Computed values

| Compound | Symmetry | Theory | Result |
|---|---|---|---|
| Cu7Ni | Fm-3m, cubic | DFT-r2SCAN | ⟨q_Bader⟩(Ni) -0.10 e; ⟨q_Bader⟩(Cu) 0.01 e |
| At6Cs2KTh | P4/mmm, tetragonal | r2SCAN+rVV10 | ⟨q_Bader⟩(Cs) 0.87 e; ⟨q_Bader⟩(K) 0.77 e; ⟨q_Bader⟩(Th) 1.79 e; ⟨q_Bader⟩(At) -0.72 e |
| TaNbCu2Al2 | Amm2 | DFT-r2SCAN | ⟨q_Bader⟩(Ta) 0.42 e; ⟨q_Bader⟩(Nb) 0.66 e; ⟨q_Bader⟩(Cu) -1.20 e; ⟨q_Bader⟩(Al) 0.74 e |
| Ag3Ga8Y3 | Immm, orthorhombic | DFT-r2SCAN | ⟨q_Bader⟩(Y) 1.62 e; ⟨q_Bader⟩(Ag) -0.45 e; ⟨q_Bader⟩(Ga) -0.44 e |
| La14ScMg | P4/mmm | DFT-r2SCAN | ⟨q_Bader⟩(La) 0.04 e; ⟨q_Bader⟩(Sc) 0.11 e; ⟨q_Bader⟩(Mg) -0.62 e |
| Pt2Y3 | P4/mbm, tetragonal | DFT-r2SCAN | ⟨q_Bader⟩(Y) 1.47 e; ⟨q_Bader⟩(Pt) -2.21 e |
| ZrNb2Fe9 | R-3m | DFT-r2SCAN | ⟨q_Bader⟩(Zr) 1.62 e; ⟨q_Bader⟩(Nb) 0.90 e; ⟨q_Bader⟩(Fe) -0.38 e |
| In5LaPd | P4/mmm, tetragonal | DFT-r2SCAN | ⟨q_Bader⟩(La) 1.25 e; ⟨q_Bader⟩(Pd) -0.88 e; ⟨q_Bader⟩(In) -0.07 e |
| LiCu5Br12 | C2/m | r2SCAN+rVV10 | ⟨q_Bader⟩(Li) 0.90 e; ⟨q_Bader⟩(Cu) 0.82 e; ⟨q_Bader⟩(Br) -0.42 e |
| Ac3InO6 | Cmc2_1, orthorhombic | DFT-r2SCAN | ⟨q_Bader⟩(In) 1.73 e; ⟨q_Bader⟩(Ac) 2.26 e; ⟨q_Bader⟩(O) -1.42 e |
| Pd2Si | R-3m | DFT-r2SCAN | ⟨q_Bader⟩(Pd) -0.41 e; ⟨q_Bader⟩(Si) 0.83 e |
| Cu5TaZn4 | P4/mmm, tetragonal | DFT-r2SCAN | ⟨q_Bader⟩(Ta) 0.80 e; ⟨q_Bader⟩(Cu) -0.29 e; ⟨q_Bader⟩(Zn) 0.16 e |
| CeS5U2 | Pna2_1, orthorhombic | DFT-r2SCAN | ⟨q_Bader⟩(Ce) 1.87 e; ⟨q_Bader⟩(U) 2.04 e; ⟨q_Bader⟩(S) -1.19 e |
| Cu2Eu3P4Zn2 | P-3m1, trigonal | DFT-r2SCAN | ⟨q_Bader⟩(Eu) 1.38 e; ⟨q_Bader⟩(Cu) -0.10 e; ⟨q_Bader⟩(Zn) 0.61 e; ⟨q_Bader⟩(P) -1.29 e |
| C19H17NaO19Zn3 | P1, triclinic | r2SCAN+rVV10 | ⟨q_Bader⟩(Na) 0.90 e; ⟨q_Bader⟩(Zn) 1.42 e; ⟨q_Bader⟩(H) 0.42 e; ⟨q_Bader⟩(C) 0.62 e; ⟨q_Bader⟩(O) -1.27 e |
| C12H10CuN6O3 | P-1, triclinic | r2SCAN+rVV10 | ⟨q_Bader⟩(Cu) 1.12 e; ⟨q_Bader⟩(C) 0.43 e; ⟨q_Bader⟩(O) -1.22 e; ⟨q_Bader⟩(N) -0.78 e; ⟨q_Bader⟩(H) 0.21 e |
| Mg2O6VW | P1, triclinic | r2SCAN+U | ⟨q_Bader⟩(Mg) 1.76 e; ⟨q_Bader⟩(V) 1.96 e; ⟨q_Bader⟩(W) 2.87 e; ⟨q_Bader⟩(O) -1.39 e |
| MnMo3Nb6 | P2_1/m, monoclinic | DFT-r2SCAN | ⟨q_Bader⟩(Nb) 0.38 e; ⟨q_Bader⟩(Mo) -0.63 e; ⟨q_Bader⟩(Mn) -0.38 e |
| OsSc6Zn5 | Cmmm, orthorhombic | DFT-r2SCAN | ⟨q_Bader⟩(Sc) 1.48 e; ⟨q_Bader⟩(Os) -2.55 e; ⟨q_Bader⟩(Zn) -1.26 e |
| Lu4O12Zr3 | P-1, triclinic | DFT-r2SCAN | ⟨q_Bader⟩(Lu) 2.21 e; ⟨q_Bader⟩(Zr) 2.67 e; ⟨q_Bader⟩(O) -1.40 e |
| Ag2K2Se4Zr | C222, orthorhombic | r2SCAN+rVV10 | ⟨q_Bader⟩(K) 0.84 e; ⟨q_Bader⟩(Ag) 0.16 e; ⟨q_Bader⟩(Zr) 1.84 e; ⟨q_Bader⟩(Se) -0.96 e |
| Al2NiPt3Y2 | P3m1, trigonal | DFT-r2SCAN | ⟨q_Bader⟩(Y) 1.79 e; ⟨q_Bader⟩(Ni) -0.92 e; ⟨q_Bader⟩(Pt) -2.08 e; ⟨q_Bader⟩(Al) 1.78 e |
| Tl3Fe2S4 | Pnma | DFT-r2SCAN | ⟨q_Bader⟩(Tl) 0.62 e; ⟨q_Bader⟩(Fe) 1.07 e; ⟨q_Bader⟩(S) -1.00 e |
| Ti3RuIr2 | P4/mmm | DFT-r2SCAN | ⟨q_Bader⟩(Ti) 1.51 e; ⟨q_Bader⟩(Ru) -1.40 e; ⟨q_Bader⟩(Ir) -1.57 e |